Calculated properties

hydroxylated cubic bixbyite Y₂O₃(111) (initial bridging OH density 3.1 nm⁻²) at an adsorbed HCl coverage of 1.0 nm⁻², lateral cell area of 1.94 nm²; r2SCAN+rVV10 (remark: a rebuilt layer, which a real surface needn't reach; from a provisional projection); average Cl–Y ICOHP of added Cl bonded to 3 Y: -1.96 eV; mean ICOBI per Cl–Y bond, added Cl with 3 Y neighbors: 0.28